[LDA] rhombohedral BaSrPtGa (space group R3m) (remark: doubtful: it relaxed to a cell whose proportions differ from the given one's by over 8%): density of states within about 0.2 eV of the Fermi level = 0.809 states/eV per atom, mean Fermi velocity = 3.687 10⁵ m/s
[PBEsol] monoclinic LaYMo2N6 (space group Pm), uniaxial strain ∥ [001]: -1.2% (remark: doubtful): mean electronic relative permittivity = 8.104, long-wavelength refractive index (mean over directions) = 2.847
[LDA] tetragonal MoRu2Ni2 (space group I4mm), shear strain of +1.5% between the [001] and [110] directions: density of states within about 0.2 eV of the Fermi level = 1.198 states/eV per atom
[HSE06] trigonal SrMgZn2Ge2 (space group P-3m1), (0001) plane strained biaxially by -1.6% (remark: without LO-TO splitting): highest zone-center phonon = 242 cm-1
[revPBE0] LT-TiPtGe, uniaxial strain ∥ [111]: +2%: calculated band gap = 2.23 eV
[HSE06] orthorhombic Ti2C (space group Cmcm), lattice fixed to that of Ti2O: calculated band gap = 0.00 eV
[SOGGA11] tetragonal SrMo2Si2C (space group P4/mmm): bulk modulus = 127 GPa
[PBEsol] rhombohedral KRuF6 (space group R-3): bulk modulus = 2 GPa
[SevenNet-0 (machine-learned potential)] Ga2Al3P4As (space group Imm2), -1.2% biaxial strain in the (010) plane: energy relative to the unstrained cell = 2.554 meV/atom, mean in-plane stress, positive in tension = -1.613 GPa
[PBEsol] cubic NbRu2In (space group Fm-3m): calculated band gap = 0.00 eV
[TPSS] double perovskite Ba2ScNbO6 (space group Fm-3m): calculated smallest direct gap = 2.975 eV
[AM05+SOC] tetragonal Co2B (space group I4/mcm), (001) in-plane biaxial strain of +1.6%, no out-of-plane cell relaxation: magnetic moment = 0.68 μB/atom [experiment: unstrained Co2B (Al2Cu type, I4/mcm): saturation moment per atom = 0.507 μB (bulk magnetic measurements)]
[PBEsol] orthorhombic Cu2GeSeTe2 (space group Cmc2_1) (remark: without LO-TO splitting): highest zone-center phonon = 225 cm-1
[rVV10] ZrSn2S3Se3 (space group P3m1), +1.5% uniaxial strain along [11-20], other dimensions held: energy relative to the unstrained cell = 1.837 meV/atom, uniaxial stress, positive in tension = 1.536 GPa
[PBEsol] rhombohedral Ga5PAsSb3 (space group R3m) (remark: without LO-TO splitting): highest zone-center phonon = 338 cm-1
[PBEsol] orthorhombic Hf2Ni2Sn (space group Cmmm): formation energy = -0.57 eV/atom
[PET-OMat-S (machine-learned potential)] tetragonal Zr2Pd2AlSb (space group I-42d): bulk modulus = 117 GPa
[MACE-MPA-0 (machine-learned potential)] tetragonal Cs2ThCl5I (space group I4mm): highest zone-centre vibration of the computed cell = 273.8 cm⁻¹
[optB88-vdW] hexagonal YRh2Ga3 (space group P6/mmm) (remark: doubtful: it includes the strain energy of another functional's geometry): formation energy = -0.66 eV/atom
[BLYP] CuVN2 (space group R-3m): density of states within about 0.2 eV of the Fermi level = 0.433 states/eV per atom, mean Fermi velocity = 2.181 10⁵ m/s
[PBEsol] monoclinic Mg4O3F2 (space group C2/m): bulk modulus = 114 GPa
[PBEsol] tetragonal Cs4RbAgO2Te (space group P4/mmm): formation energy = -1.00 eV/atom
[r²SCAN+D3(BJ)] orthorhombic Li2MgI4 (space group Cmmm): electron effective mass = 0.44 m_e
[PBEsol] trigonal MgGeN2 (space group P3m1) (remark: doubtful: the gap is so narrow that the bands may be inverted): electron effective mass = 0.11 m_e